Simulation summary

| Crystal | Case | Functional | Remark | Shortest bond length O-Rh (to the surface) [Å] | Longest bond length O-Rh (to the surface) [Å] | Height above the adsorbate-free surface's top heavy atom [Å] |
|---|---|---|---|---|---|---|
| bare Rh(111) surface | O atom (bonded to 3 Rh of the surface) of reacted H2O2 (split into O (on Rh) and H2O (on Rh)), coverage 1.01 per nm² | r2SCAN+rVV10 | other products may be lower | 1.97 | 1.98 | 1.3 |